| formula | case | functional | remark | isotropic hfcc for ¹⁹⁵Pt [MHz] |
|---|---|---|---|---|
| zinc-blende Si₀.₅Ge₀.₅ | Pt substituting for Si, an ordered alloy, charge +1, spin 1/2, about C3v symmetry, nucleus: Pt with 4 Ge at 2.42 to 2.43 Å, part of the defect and with the most spin | PBEsol on HSE06 geometries | transition-metal guests' couplings missed their lab check; sensitive to the k-mesh; much of the isotropic part may be the PAW potential's error; the orbital term is left out, and may be large | -38.7 |